According to HSE06, Ge3PbTe4 (#160) (pressurized to 3 GPa) has a ΔV/V0 of -8.051 %.